Compound; Case; Theory; Remark; Result
amorphous In-Ga-Zn oxide (In:Ga:Zn = 1:3:6); "O atom (bonded to 4 Zn; 3.37 Å from the defect) at interstitial H (charge +1; as a hydroxyl; nearest metals Ga at 2.4 Å, Zn at 2.6 Å, Zn at 2.6 Å, Ga at 2.8 Å and Zn at 3.1 Å)"; r2SCAN; "such values missed their lab check; a learned potential made the glass"; "¹⁷O NMR quadrupolar coupling parameter C_Q 2.22 MHz; EFG asymmetry parameter η 0.44"
a-In–Ga–Zn–O with cation ratio In:Ga:Zn = 1:3:2; "O atom (bonded to 2 Ga and 2 Zn; 3.40 Å from the defect) at an O vacancy holding two H (charge +2; as one H on metal and a hydroxyl; the missing O was bonded to 2 Ga and 2 Zn; nearest metals Zn at 1.5 Å, Ga at 1.9 Å, Zn at 2.2 Å, Ga at 2.3 Å and Ga at 3.3 Å)"; LAK on r2SCAN geometries; "such values missed their lab check; a learned potential made the glass"; ¹⁷O NMR quadrupolar coupling parameter C_Q 2.17 MHz
a-In–Ga–Zn–O with cation ratio In:Ga:Zn = 2:1:2; "O atom (bonded to 1 In, 1 Ga and 1 Zn; 3.28 Å from the defect) at an O vacancy (charge 0; the missing O was bonded to 2 In, 1 Ga and 1 Zn; nearest metals Zn at 1.5 Å, Ga at 1.6 Å, In at 2.7 Å, In at 2.7 Å and Zn at 3.2 Å)"; r2SCAN; "such values missed their lab check; a learned potential made the glass; the sign means little, as η is near 1"; "¹⁷O NMR quadrupolar coupling parameter C_Q -4.25 MHz; EFG asymmetry parameter η 0.93"
a-InZnO (In:Zn = 2:1); "O atom (bonded to 4 In; 2.76 Å from the defect) at interstitial H (charge -1; as H on metal; nearest metals Zn at 1.7 Å, In at 2.0 Å, Zn at 2.5 Å, In at 3.1 Å and In at 3.3 Å)"; LAK on r2SCAN geometries; "such values missed their lab check; a learned potential made the glass; usually not the lowest form at this charge; includes a lasting rearrangement of the glass"; ¹⁷O NMR quadrupolar coupling parameter C_Q 1.96 MHz
a-InGaZnO₄ at a low density of 5.24 g/cm³; "O atom (bonded to 2 In and 2 Zn; 2.70 Å from the defect) at an O vacancy with one H 3.9 Å away (charge -1; as H on metal; the missing O was bonded to 2 In and 1 Ga; the metals nearest to the vacant site are In at 1.6 Å, In at 2.0 Å, In at 2.9 Å, In at 3.5 Å and Ga at 3.5 Å)"; LAK on r2SCAN geometries; "such values missed their lab check; a learned potential made the glass; metals trap two of the electrons, and in HSE06 such forms are almost never as stable as charge +1"; ¹⁷O NMR quadrupolar coupling parameter C_Q -2.15 MHz
amorphous In-Zn oxide (In:Zn = 1:5); "O atom (bonded to 3 Zn; to 4 Zn without the defect; 1.71 Å from the defect) at an O vacancy holding two H (charge +2; as one H on metal and a hydroxyl; the missing O was bonded to 4 Zn; nearest metals Zn at 1.9 Å, Zn at 2.0 Å, Zn at 2.2 Å, Zn at 2.4 Å and Zn at 2.7 Å)"; LAK on r2SCAN geometries; "such values missed their lab check; a learned potential made the glass"; ¹⁷O NMR quadrupolar coupling parameter C_Q 3.77 MHz
a-In–Ga–Zn–O with cation ratio In:Ga:Zn = 5:1:6; "O atom (neighbours Zn at 1.86 Å (which has 3 O), In at 2.07 Å (4 O), In at 2.11 Å (5 O); 2.5 Å from the defect) at an O vacancy holding one H (charge +1; as H on metal; the missing O was bonded to 3 In and 1 Ga; nearest metals Ga at 1.7 Å, In at 2.4 Å, In at 2.4 Å, In at 2.8 Å and Zn at 3.5 Å)"; HSE06 on r2SCAN geometries; "such values missed their lab check; a learned potential made the glass"; "¹⁷O NMR quadrupolar coupling parameter C_Q 4.51 MHz; EFG asymmetry parameter η 0.15"
a-GaZnO (Ga:Zn = 2:1); "O atom (bonded to 2 Ga and 2 Zn; 2.42 Å from the defect) at interstitial H (charge -1; as H on metal; nearest metals Ga at 1.7 Å, Zn at 1.8 Å, Ga at 2.2 Å, Zn at 3.0 Å and Ga at 3.1 Å)"; HSE06 on r2SCAN geometries; "such values missed their lab check; a learned potential made the glass; usually not the lowest form at this charge"; ¹⁷O NMR quadrupolar coupling parameter C_Q -2.99 MHz
a-GaZnO (Ga:Zn = 5:1); "O atom (bonded to 3 Ga; 3.71 Å from the defect) at interstitial H (charge -1; as H on metal; nearest metals Ga at 1.6 Å, Ga at 2.3 Å, Ga at 2.8 Å, Ga at 2.9 Å and Zn at 3.0 Å)"; LAK on r2SCAN geometries; "such values missed their lab check; a learned potential made the glass; usually not the lowest form at this charge"; ¹⁷O NMR quadrupolar coupling parameter C_Q 5.82 MHz
amorphous In-Ga oxide (In:Ga = 3:1); "O atom (bonded to 4 In; 3.04 Å from the defect) at an O vacancy with one H 2.3 Å away (charge -1; as H on metal; the missing O was bonded to 4 In; the metals nearest to the vacant site are Ga at 1.6 Å, In at 2.2 Å, In at 2.3 Å, In at 2.6 Å and In at 3.7 Å)"; LAK on r2SCAN geometries; "such values missed their lab check; a learned potential made the glass; it may ionize in a larger cell; metals trap two of the electrons, and in HSE06 such forms are almost never as stable as charge +1"; ¹⁷O NMR quadrupolar coupling parameter C_Q 1.58 MHz
a-GaZnO (Ga:Zn = 1:1); "O atom (bonded to 2 Ga and 1 Zn; to 1 Ga and 3 Zn without the defect; 1.56 Å from the defect) at an O vacancy (charge +2; the missing O was bonded to 2 Ga and 1 Zn; nearest metals Ga at 1.6 Å, Ga at 2.0 Å, Zn at 2.0 Å, Zn at 3.0 Å and Zn at 3.4 Å)"; LAK on r2SCAN geometries; "such values missed their lab check; a learned potential made the glass; includes a lasting rearrangement of the glass"; ¹⁷O NMR quadrupolar coupling parameter C_Q 4.86 MHz
amorphous In-Ga-Zn oxide (In:Ga:Zn = 3:2:1); "O atom (bonded to 3 In and 1 Ga; 2.93 Å from the defect) at an O vacancy with one H 2.9 Å away (charge -1; as H on metal; the missing O was bonded to 1 In, 1 Ga and 2 Zn; the metals nearest to the vacant site are Ga at 1.7 Å, In at 1.9 Å, Zn at 2.2 Å, Zn at 2.3 Å and In at 3.6 Å)"; HSE06 on r2SCAN geometries; "such values missed their lab check; a learned potential made the glass; it may ionize in a larger cell; metals trap two of the electrons, and in HSE06 such forms are almost never as stable as charge +1"; ¹⁷O NMR quadrupolar coupling parameter C_Q 1.38 MHz
a-InGaO (In:Ga = 1:2); "O atom (bonded to 2 Ga; 3.14 Å from the defect) at interstitial H (charge -1; as a hydroxyl; nearest metals Ga at 2.4 Å, In at 2.7 Å, Ga at 2.8 Å, Ga at 3.1 Å and Ga at 3.2 Å)"; r2SCAN; "such values missed their lab check; a learned potential made the glass; metals trap two of the electrons, and in HSE06 such forms are almost never as stable as charge +1; includes a lasting rearrangement of the glass"; "¹⁷O NMR quadrupolar coupling parameter C_Q -5.63 MHz; EFG asymmetry parameter η 0.63"
amorphous In-Ga oxide (In:Ga = 2:1); O atom (bonded to 3 In at 2.08 to 2.19 Å), defect-free, quenched sample 8; r2SCAN; "such values missed their lab check; a learned potential made the glass"; "¹⁷O NMR quadrupolar coupling parameter C_Q 2.50 MHz; EFG asymmetry parameter η 0.69"
a-GaZnO (Ga:Zn = 1:2); "O atom (of a hydroxyl; neighbours Ga at 1.89 Å (which has 4 O), Zn at 2.03 Å (4 O); H at 0.969 Å; 0.97 Å from the defect) at interstitial H (charge -1; as a hydroxyl; nearest metals Ga at 2.5 Å, Zn at 2.6 Å, Ga at 2.7 Å, Zn at 2.7 Å and Zn at 2.7 Å)"; HSE06 on r2SCAN geometries; "such values missed their lab check; a learned potential made the glass; metals trap two of the electrons, and in HSE06 such forms are almost never as stable as charge +1; the sign means little, as η is near 1"; "¹⁷O NMR quadrupolar coupling parameter C_Q -6.61 MHz; EFG asymmetry parameter η 0.94"
a-In–Ga–Zn–O with cation ratio In:Ga:Zn = 1:2:1; "O atom (bonded to 2 In and 2 Zn; 3.04 Å from the defect) at an O vacancy with one H 3.5 Å away (charge -1; as H on metal; the missing O was bonded to 1 In and 2 Ga; the metals nearest to the vacant site are In at 1.5 Å, Ga at 1.7 Å, In at 2.6 Å, Ga at 2.9 Å and Ga at 3.2 Å)"; LAK on r2SCAN geometries; "such values missed their lab check; a learned potential made the glass; metals trap two of the electrons, and in HSE06 such forms are almost never as stable as charge +1; the sign means little, as η is near 1"; ¹⁷O NMR quadrupolar coupling parameter C_Q -1.64 MHz
a-In–Ga–Zn–O with cation ratio In:Ga:Zn = 1:1:2; "O atom (bonded to 4 Zn; 3.11 Å from the defect) at an O vacancy with one H 3.7 Å away (charge -1; as H on metal; the missing O was bonded to 2 Ga and 1 Zn; the metals nearest to the vacant site are Zn at 1.4 Å, In at 1.9 Å, Zn at 2.3 Å, Ga at 3.0 Å and Zn at 3.3 Å)"; HSE06 on r2SCAN geometries; "such values missed their lab check; a learned potential made the glass; metals trap two of the electrons, and in HSE06 such forms are almost never as stable as charge +1"; ¹⁷O NMR quadrupolar coupling parameter C_Q 2.22 MHz
a-In–Ga–Zn–O with cation ratio In:Ga:Zn = 1:4:1; "O atom (bonded to 2 In, 1 Ga and 1 Zn; 3.79 Å from the defect) at an O vacancy (charge 0; the missing O was bonded to 2 Ga; nearest metals Ga at 1.7 Å, Ga at 1.7 Å, Zn at 2.7 Å, Ga at 2.9 Å and Zn at 3.1 Å)"; LAK on r2SCAN geometries; "such values missed their lab check; a learned potential made the glass"; ¹⁷O NMR quadrupolar coupling parameter C_Q -2.40 MHz
amorphous In-Ga oxide (In:Ga = 1:5); "O atom (bonded to 3 Ga; 2.34 Å from the defect) at interstitial H (charge -1; as H on metal; nearest metals Ga at 1.6 Å, Ga at 2.1 Å, In at 2.9 Å, Ga at 3.0 Å and Ga at 3.0 Å)"; HSE06 on r2SCAN geometries; "such values missed their lab check; a learned potential made the glass; usually not the lowest form at this charge"; ¹⁷O NMR quadrupolar coupling parameter C_Q 5.65 MHz
a-In–Ga–Zn–O with cation ratio In:Ga:Zn = 2:1:3; "O atom (bonded to 1 In and 3 Zn; 2.91 Å from the defect) at interstitial H (charge -1; as H on metal; nearest metals Zn at 1.7 Å, Zn at 1.7 Å, Zn at 2.6 Å, Zn at 2.7 Å and Zn at 3.0 Å)"; r2SCAN; "such values missed their lab check; a learned potential made the glass; usually not the lowest form at this charge; includes a lasting rearrangement of the glass"; "¹⁷O NMR quadrupolar coupling parameter C_Q -3.58 MHz; EFG asymmetry parameter η 0.86"
a-GaZnO (Ga:Zn = 1:5); O atom (bonded to 1 Ga and 2 Zn at 1.82 to 1.97 Å) (the lower in coupling of 2 such), defect-free, quenched sample 4; HSE06 on r2SCAN geometries; "such values missed their lab check; a learned potential made the glass"; ¹⁷O NMR quadrupolar coupling parameter C_Q 4.17 MHz
a-InGaO (In:Ga = 1:1); "O atom (bonded to 1 In and 3 Ga; 2.65 Å from the defect) at an O vacancy holding one H (charge -1; as H on metal; the missing O was bonded to 3 In and 1 Ga; nearest metals Ga at 1.9 Å, In at 2.4 Å, In at 2.6 Å, In at 2.7 Å and In at 3.1 Å)"; HSE06 on r2SCAN geometries; "such values missed their lab check; a learned potential made the glass; it may ionize in a larger cell; metals trap two of the electrons, and in HSE06 such forms are almost never as stable as charge +1; includes a lasting rearrangement of the glass"; ¹⁷O NMR quadrupolar coupling parameter C_Q -1.65 MHz
a-In–Ga–Zn–O with cation ratio In:Ga:Zn = 2:3:1; "O atom (bonded to 2 Ga and 1 Zn; 2.47 Å from the defect) at interstitial H (charge +1; as a hydroxyl; nearest metals Ga at 2.5 Å, Ga at 2.6 Å, Ga at 2.6 Å, Zn at 2.7 Å and In at 2.8 Å)"; LAK on r2SCAN geometries; "such values missed their lab check; a learned potential made the glass"; ¹⁷O NMR quadrupolar coupling parameter C_Q 5.47 MHz
a-In–Ga–Zn–O with cation ratio In:Ga:Zn = 4:1:1; O atom (bonded to 3 In at 2.09 to 2.11 Å), defect-free, quenched sample 5; r2SCAN; "such values missed their lab check; a learned potential made the glass"; "¹⁷O NMR quadrupolar coupling parameter C_Q 4.55 MHz; EFG asymmetry parameter η 0.18"